compound  space group  system  theory  remark  result
Ti2N  P42/mnm  dissolved Ca, rich limits set by the pure elements or spontaneous vacancies, ignoring other compounds  RPBE on r2SCAN geometries  the same calculation in r2SCAN missed its lab check  activation energy for Ti-vacancy-mediated diffusion at equilibrium under Ti-rich conditions, referenced to the most stable site 5.40 eV; equilibrium activation energy Q for diffusion via Ti vacancies in the N-rich limit, measured from its lowest-energy site 3.62 eV
TiRu  Pm-3m, cubic  Zn impurity, chemical potentials bounded by the elemental phases or spontaneous vacancy formation, competing compounds not considered  r2SCAN  this method missed its lab check; may not be converged with the cell's size; this route is in doubt  equilibrium activation energy Q for diffusion via Ti vacancies in the Ru-rich limit, measured from its lowest-energy site 5.09 eV; activation energy for Ti-vacancy-mediated diffusion at equilibrium under Ti-rich conditions, referenced to the most stable site 7.97 eV